Calculated properties

GeLi₂Mn₃O₈ [C2/m, monoclinic] by r²SCAN+U -> net magnetic moment μ 0.21 Bohr magnetons per atom
Al₃GeIrSiY₃ [P-6, hexagonal] by r2SCAN -> D(EF) with spin-orbit interaction 0.25 per eV per atom
CoNaO₄Pa [Imma, orthorhombic] by r²SCAN+U -> me* 11.00 m₀
Mg2Cu3Si [P63/mmc] by r2SCAN -> ε2 at 0.5 eV excluding the intraband (Drude) term 17, ε2 at 0.75 eV excluding the intraband (Drude) term 10, ε2 at 1 eV excluding the intraband (Drude) term 19, ε2 at 1.25 eV excluding the intraband (Drude) term 30, ε2 at 1.5 eV excluding the intraband (Drude) term 32, ε2 at 2 eV excluding the intraband (Drude) term 26
CuMgO₇P₂ [P2₁/c, monoclinic] by r²SCAN+U -> average QTAIM charge of Cu 1.34 e, average QTAIM charge of Mg 1.79 e, average QTAIM charge of P 3.90 e, average QTAIM charge of O -1.56 e
SrInBi [Pnma] by r²SCAN+rVV10 -> CIE L* 76, a* coordinate in CIELAB color space -3, colour coordinate b* -1, C*ab 3
CoAu2F8 [C2/m] by HSE06 -> calculated electronic band gap 0.00 eV
TiSiTe [P4/nmm] by r²SCAN+rVV10 -> bulk modulus B 55 GPa